Calculated properties

## SrCa12Zn6 in Im-3
DFT-r2SCAN results
mean Bader basin volume (Sr): 106.1 Å³
mean Bader basin volume (Ca): 21.8 Å³
mean Bader basin volume (Zn): 45.4 Å³

## Y$_2$Pd$_4$CuGa$_3$ in No. 115
DFT-r2SCAN results
mean Bader basin volume (Y): 15.8 Å³
mean Bader basin volume (Pd): 21.2 Å³
mean Bader basin volume (Cu): 14.7 Å³
mean Bader basin volume (Ga): 16.0 Å³